Simulation summary

Compound, Space group, Functional, Alloy formation enthalpy from the P3m1 parent compounds Na2Nb2Se3Te and Na2Ta2Se3Te [meV/atom]
monoclinic ordered NaTa0.25Nb0.75Se1.5Te0.5, "Cm, No. 8", SevenNet-l3i5 (machine-learned potential), -1.289